Computed values

orthorhombic MgSnO<sub>2</sub> in Pmn2<sub>1</sub>, at the lattice parameters of CdSnO<sub>2</sub>
functional: PBEsol
remark: doubtful
hole mass (harmonic mean over directions): 1.131 m_e

orthorhombic CsRb<sub>3</sub>P<sub>2</sub>I<sub>10</sub> in Pmm2
functional: LDA
volume: 41.4 Å³/atom

tetragonal MnGaAl in P4<sub>2</sub>/mmc
functional: r2SCAN+SOC
net moment: 0.67 μB/atom

tetragonal Pb<sub>3</sub>Zn<sub>2</sub>S<sub>5</sub> in I-4m2
functional: MACE-MPA-0 (machine-learned potential)
lowest optical phonon at the zone centre (negative if imaginary): -39.10 cm⁻¹